First-principles data

1. Al3PS3 in No. 7: DFT-PBEsol electron–phonon contribution to dE_g/dT near 300 K (lattice held fixed) -0.773 meV/K, ε_∞ (PBEsol) 5.8, total (electronic + ionic) dielectric constant calculated with PBEsol 8.6, ⟨ħω⟩ of the polar modes (PBEsol) 45 meV
2. Sr3PCl3 in No. 221: DFT-PBEsol electron–phonon contribution to dE_g/dT near 300 K (lattice held fixed) -0.243 meV/K, ε_∞ (PBEsol) 4.3, total (electronic + ionic) dielectric constant calculated with PBEsol 10.2, ⟨ħω⟩ of the polar modes (PBEsol) 29 meV